Simulation summary

r²SCAN run on Al1 Ga1 Pt1 (F-43m, No. 216) finished: unscreened plasma energy of free electrons = 8.35 eV, lowest plasmon = 16.57 eV, plasmonic quality −ε1/ε2 at 633 nm = 3.5, sunlight absorbed by an opaque piece = 19 %, daylight through a 10 nm film = 53 %, mean interband ε2 from 800 to 2500 nm = 21
r²SCAN run on Ca2Pd4InGe3 (P-4m2) finished: quadrupole coupling size (In) = 153 MHz, highest NQR line (In) = 25.4 MHz
r²SCAN run on Al2 Pd2 Pt1 (Cmc21, No. 36) finished: absorption of a small sphere in water (400 to 700 nm) = 20 μm²/μm³, absorption of a small sphere in water (700 to 1350 nm) = 5.4 μm²/μm³
r²SCAN run on Fe2 Si2 Tb1 (I4/mmm, No. 139) finished: resistivity times mean free path along worst axis = 26.0 ×10⁻¹⁶ Ω m², spin polarisation of current = 87 %